Simulation summary

monoclinic HfO2 (P21/c), Br on O's site, on the O site with 3 Hf neighbours at a mean 2.08 Å, net spin 0 μB at charge +5 and 1 μB at charge +4 by HSE06 (remark: it has rearranged away from the named sites; one charge is never the lowest (negative U); an unsure charge correction) -> mass-weighted displacement ΔQ between the charge states (+5/+4) 3.38 amu^½ Å, largest displacement of an atom between the charge states (+5/+4) 0.44 Å
alpha-aluminium oxide (R-3c), Cr incorporated on the Al sublattice (Cr_{Al}), net magnetization 1 μB (q = +2), 2 μB (q = +1) by r2SCAN -> mass-weighted displacement ΔQ between the charge states (+2/+1) 1.08 amu^½ Å, largest displacement of an atom between the charge states (+2/+1) 0.13 Å